{"compound": "InGaZnO₄ with an amorphous structure", "system": "In atom (bonded to 6 O at 2.15 to 2.24 Å), defect-free, quenched sample 1", "method": "r²SCAN with semicore states", "remark": "such values missed their lab check, which had only other elements; a learned potential made the glass", "¹¹⁵In NMR quadrupolar coupling parameter C_Q [MHz]": -142}